Computed values

## rutile germanium dioxide [No. 136], point defect C_{Ge}
r2SCAN with HSE06 band edges + a polaron self-interaction correction results
remark: such peaks were too low in GaN
emission peak if radiative (electron capture at charge +1): 1.60 eV

## SiMe3(OEt) adsorbed on amorphous Al2O3 with 7.2 OH per nm², coverage 0.90 per nm², intact
r2SCAN+rVV10 results
remark: one small patch, and a learned potential made the glass; the surface is metastable, as it has a lower form
net Bader charge on the adsorbate: 0.00 e
vacuum level shift on adsorption: -0.76 eV

## CH3CCH3–TiSi2(131) adsorption system (Strukturbericht C54 substrate, Si/Ti termination, Miller indices in the a < b < c setting)
RPBE//rev-vdW-DF2 results
remark: the same calculation in rev-vdW-DF2 missed its lab check
formation energy (against CH4(g) and H2(g)): 2.87 eV

## a-InGaZnO4 at a low density of 4.75 g/cm³, In atom (bonded to 6 O at 2.02 to 2.57 Å), defect-free, quenched sample 3
r²SCAN results
remark: such values missed their lab check, which had only other elements; a learned potential made the glass
quadrupole coupling C_Q of ¹¹⁵In: -227 MHz
field-gradient asymmetry η: 0.41

## polar Pca2₁ phase of ZrO2 with 12.5 cat.% Y and compensating vacancies on 3.12% of O sites, (111) film at 0% biaxial strain, one quasi-random Zr28Y4O62 cell, single domain, axis 1 the long one and 3 along the polarization as counted from fluorite
r²SCAN results
remark: not checked against measurements; a more distorted form of the stress-free polar phase is lower
elastic constant C44: 69 GPa
elastic constant C55: 64 GPa
elastic constant C66: 95 GPa

## gas-phase dissociation Sr(allyl)⁺ → Sr + allyl⁺
ωB97M-V//ωB97X-D3(BJ) results
remark: not checked against measurements
dissociation energy at 0 K: 4.59 eV

## gaseous MoOCl(OiPr), name: chloro(isopropoxo)oxomolybdenum
ωB97X-D3(BJ) results
zero-point energy: 2.800 eV

## NiAl (nickel monoaluminide) [No. 221], freestanding 0.72 nm (100) film, 5 atomic layers, both faces Al-terminated, with 6.1 F atoms/nm² adsorbed in an ordered layer on the top face
RPBE on rescaled r2SCAN geometries results
density of states at the Fermi level (per atom of the conductor): 0.458 states/(eV atom)